4H-SiC, N(C)-N(i) associate, 4H polytype, charge 0, Cs symmetry, local vibrational mode: the 2nd highest of 5 / r2SCAN / ¹⁴N → ¹⁵N isotope shift of the harmonic frequency with both defect N atoms substituted -27.4 cm^-1
diamond-cubic Ge in Fd-3m, O on Ge's site, at the measured lattice, charge 0, C2v symmetry, local vibrational mode: the highest of 2, an asymmetric Ge-O-Ge stretch / r2SCAN (remark: a nearby empty level may soften the modes too much) / harmonic wavenumber shift Δν on substituting ¹⁸O for ¹⁶O at the defect's oxygen site -32.4 cm^-1
β-Ga2O3 in C2/m, C on O's site, charge -2, at a 4-fold site of O, Cs symmetry, local vibrational mode: the only one, mainly a stretch of Ga-C / r2SCAN (remark: its lab check passed, but had no case like this) / harmonic isotope shift ν(¹³C) − ν(¹²C) for substitution of the defect C atom -31.8 cm^-1
α-Al2O3 in R-3c, C on O's site next to interstitial H, charge +3, C1 symmetry, local vibrational mode: the 4th highest of 4 / r2SCAN (remark: its lab check passed, but had no case like this) / harmonic isotope shift ν(¹³C) − ν(¹²C) for substitution of the defect C atom -21.6 cm^-1 / ¹⁶O → ¹⁸O isotope shift of the harmonic frequency for an O atom 1.47 Å from the defect C atom -10.9 cm^-1
ferroelectric orthorhombic HfO2, N(O)-H(i) associate, charge -2, at a 4-fold site of O, C1 symmetry, local vibrational mode: the 3rd highest of 3 / r2SCAN / harmonic frequency shift on replacing the defect's hydrogen with deuterium -266.5 cm^-1 / ratio of harmonic wavenumbers before and after replacing the H atom in the defect with deuterium 1.318
hafnium zirconium oxide HfZrO4 in No. 7, H(i)-O(i) associate, polar orthorhombic phase, Hf and Zr in alternate (001) planes, charge +1, at a 3-fold site of O, C1 symmetry, local vibrational mode: the 3rd highest of 4, a bend or wag of H across its bond to O / r2SCAN / ¹⁶O → ¹⁸O isotope shift of the harmonic frequency for an O atom 0.97 Å from the defect H atom -3.1 cm^-1
α-quartz SiO2 in P3221, C on O's site next to Mg on Si's site, charge +1, C1 symmetry, local vibrational mode: the only one, mainly a stretch of O-C / r2SCAN (remark: its lab check passed, but had no case like this; may lie within the host's longitudinal optical band) / harmonic isotope shift ν(¹³C) − ν(¹²C) for substitution of the defect C atom -19.6 cm^-1 / ¹⁶O → ¹⁸O isotope shift of the harmonic frequency for an O atom 1.35 Å from the defect C atom -23.4 cm^-1
baddeleyite (ZrO2), Cl(O)-H(i) associate, charge +2, at a 3-fold site of O, C1 symmetry, local vibrational mode: the highest of 2, mainly a stretch of O-H / r2SCAN / harmonic frequency shift on replacing the defect's hydrogen with deuterium -973.7 cm^-1 / ratio of harmonic wavenumbers before and after replacing the H atom in the defect with deuterium 1.376 / ¹⁶O → ¹⁸O isotope shift of the harmonic frequency for an O atom 0.97 Å from the defect H atom -11.0 cm^-1
diamond cubic Si, C(Si)-N(i) associate, charge -1, Cs symmetry, local vibrational mode: the 2nd highest of 5 / r2SCAN / Δω_harm (¹⁴N → ¹⁵N at the defect N) -0.9 cm^-1 / harmonic isotope shift ν(¹³C) − ν(¹²C) for substitution of the defect C atom -19.1 cm^-1
cuprite Cu2O, N(O) center, charge -1, Td symmetry, local vibrational mode: the only one, 3-fold degenerate / r2SCAN (remark: its lab check passed, but had no case like this) / Δω_harm (¹⁴N → ¹⁵N at the defect N) -18.5 cm^-1
HfSiO4 in No. 141, N(O)-H(i) associate, charge +2, C1 symmetry, local vibrational mode: the 2nd highest of 4, a bend or wag of H across its bond to N / r2SCAN / Δω_harm (¹⁴N → ¹⁵N at the defect N) -1.9 cm^-1 / ¹⁶O → ¹⁸O isotope shift of the harmonic frequency for an O atom 1.51 Å from the defect N atom -3.1 cm^-1
indium gallium zinc oxide InGaZnO4 in No. 10, N(O)-N(O) associate, Ga and Zn ordered in rows, charge +1, Ci but nearly C2h symmetry, local vibrational mode: the highest of 3 found about its light atoms, mainly a stretch of N-N / r2SCAN (remark: its lab check passed, but had no case like this; the defect has a further local mode, which wasn't calculated) / ¹⁴N → ¹⁵N isotope shift of the harmonic frequency with both defect N atoms substituted -33.6 cm^-1
beta-Si3N4, Mg(Si)-Si(N) associate, charge -2, C1 but nearly Cs symmetry, local vibrational mode: the 4th highest of 4 found about its light atoms, mostly of atoms other than the defect's Mg, in a phonon gap / r2SCAN (remark: its lab check passed, but had no case like this; further local modes may be missing) / ²⁴Mg → ²⁶Mg isotope shift of the harmonic frequency (defect Mg atom substituted) -0.8 cm^-1
B1 MgO, N(O)-H(i) associate, charge 0, C3v symmetry, local vibrational mode: the highest of 2, mainly a stretch of N-H / r2SCAN / harmonic frequency shift on replacing the defect's hydrogen with deuterium -931.8 cm^-1 / ratio of harmonic wavenumbers before and after replacing the H atom in the defect with deuterium 1.368 / Δω_harm (¹⁴N → ¹⁵N at the defect N) -7.7 cm^-1
wurtzite GaN in No. 186, N(i) center, charge -1, Cs symmetry, local vibrational mode: the 2nd highest of 5, mostly of atoms other than the defect's N / r2SCAN / harmonic isotopic shift on substituting ¹⁵N for ¹⁴N at a site 1.45 Å from the defect's N -27.4 cm^-1
C in Fd-3m, Al on C's site next to interstitial H, charge 0, Cs symmetry, local vibrational mode: the highest of 2, an asymmetric C-H-Al stretch / r2SCAN / harmonic frequency shift on replacing the defect's hydrogen with deuterium -770.0 cm^-1 / ratio of harmonic wavenumbers before and after replacing the H atom in the defect with deuterium 1.370 / harmonic wavenumber shift on replacing ¹²C with ¹³C at a neighboring site 1.10 Å from the defect H atom -4.6 cm^-1
2H-WSe2, H(i)-H(i) associate, 2H polytype, at the measured lattice, charge 0, Ci but nearly C2h symmetry, local vibrational mode: the highest of 5, mainly a stretch of H-H / r2SCAN / isotope shift of the harmonic frequency on replacing both H atoms of the defect with D -1216.3 cm^-1 / ν(H)/ν(D) (harmonic, H → D at both defect H atoms) 1.414
hexagonal La2O3 in P-3m1, interstitial H next to interstitial H, charge +2, at a 4-fold site of O, C1 but nearly Cs symmetry, local vibrational mode: the 3rd highest of 6, a bend or wag of H across its bond to O / r2SCAN / isotope shift of the harmonic frequency on replacing both H atoms of the defect with D -343.6 cm^-1 / ν(H)/ν(D) (harmonic, H → D at both defect H atoms) 1.402
zincblende InP, Si(In)-V(In) associate, charge -2, Cs symmetry, local vibrational mode: the highest of 6 found about its light atoms, mainly a stretch of P-Si / r2SCAN (remark: further local modes may be missing) / change in harmonic wavenumber when the defect's silicon-28 atom is replaced by silicon-30 -9.0 cm^-1
rhombohedral perovskite LaAlO3, N(O)-V(La) associate, charge +2, C1 symmetry, local vibrational mode: the 2nd highest of 3 found about its light atoms, an asymmetric O-N-O stretch / r2SCAN (remark: its lab check passed, but had no case like this; the structure may be metastable in r2SCAN; further local modes may be missing) / Δω_harm (¹⁴N → ¹⁵N at the defect N) -22.5 cm^-1
bixbyite In2O3 in No. 206, C(O) center, charge +2, C1 symmetry, local vibrational mode: the highest of 3, mainly a stretch of O-C / r2SCAN (remark: its lab check passed, but had no case like this) / harmonic isotope shift ν(¹³C) − ν(¹²C) for substitution of the defect C atom -35.1 cm^-1 / ¹⁶O → ¹⁸O isotope shift of the harmonic frequency for an O atom 1.27 Å from the defect C atom -28.8 cm^-1
sinoite (Si2N2O), N(O)-O(N) associate, charge 0, C1 symmetry, local vibrational mode: the highest of 2, an asymmetric Si-N-Si stretch / r2SCAN (remark: its lab check passed, but had no case like this) / Δω_harm (¹⁴N → ¹⁵N at the defect N) -34.5 cm^-1 / change in harmonic wavenumber when one silicon-28 atom 1.59 Å from the defect's nitrogen is replaced by silicon-30 -5.7 cm^-1